According to HISS, a Ge dangling bond (backed by two Si and one Ge) with N in place of the Ge near the interface of SiO2 on relaxed Si0.5Ge0.5(001) (0.9 Å into the Si0.5Ge0.5 from interface 1) (remark: one site in one model; not checked against measurements) has a passivation reaction energy (negative if exothermic) exchanging atoms with N2 molecules and Ge (Fermi level at mid-gap of Si0.5Ge0.5) of -0.47 eV.